Computed values

Crystal; System; Theory; Born effective charge Z* of Y (average) [e]; Born effective charge Z* of Hf (average) [e]; Born effective charge Z* of V (average) [e]; Born effective charge Z* of O (average) [e]
m-phase HfO2 (P21/c) containing yttrium at 9.38% and vanadium at 9.38% of all cations; no applied stress, one SQS realization with cell contents Hf26Y3V3O64; r2SCAN+rVV10; 3.93; 5.23; 5.57; -2.57